{"formula": "wurtzite zinc oxide", "case": "Zn-site Pd, in its lowest form at each charge", "xc": "HSEsol", "remark": "not checked against measurements", "relaxation volume of the defect with charge 0 [Å3]": 4.9, "rate of change of formation energy with (001) in-plane biaxial tensile strain at charge 0 [meV/%]": -87, "lowest slope of formation energy vs. tensile strain among defect orientations, uniaxial stress along [100], charge 0 [meV/%]": -57, "highest slope of formation energy vs. tensile strain among defect orientations, uniaxial stress along [100], charge 0 [meV/%]": -7}
{"formula": "α-quartz silica", "sg": "P3221, No. 154", "case": "Ga–N defect pair (Ga_Si–N_O), in its lowest form at each charge", "xc": "DFT-r2SCAN", "remark": "depends on the cell's size; not checked against measurements", "relaxation volume in charge state +1 with the Fermi level at the valence band maximum [Å3]": 1.4, "relaxation volume in charge state +1 with the Fermi level at the conduction band minimum [Å3]": 16.3}